DFT results

Within r2SCAN on r2SCAN+rVV10 geometries, intact adsorbed Si2Cl6 on bare W(110) (coverage 0.88 per nm²) (remark: at best metastable, as a reacted form is lower) is found to have a post-adsorption work function φ of 3.85 eV.
Intact adsorbed NMe3 on clean, distorted cubic TaN(100) surface (areal coverage of 0.65 per square nanometer) was studied in r2SCAN on r2SCAN+rVV10 geometries (remark: the thin slab distorts; the surface is metastable, as it has a lower form), where its post-adsorption work function φ equals 2.66 eV.